{"formula": "gaseous CHF2CF2CHF2", "case": "name: 1,1,2,2,3,3-hexafluoropropane", "xc": "binary-encounter-Bethe (BEB) theory on G0W0 levels//ωB97X-D3(BJ)", "remark": "not checked against measurements", "total electron-impact ionization cross section at 15 eV [Å²]": 0.0956, "total electron-impact ionization cross section at 20 eV [Å²]": 1.30, "total electron-impact ionization cross section at 30 eV [Å²]": 4.93, "total electron-impact ionization cross section at 50 eV [Å²]": 9.21, "total electron-impact ionization cross section at 70 eV [Å²]": 11.1, "total electron-impact ionization cross section at 100 eV [Å²]": 12.0}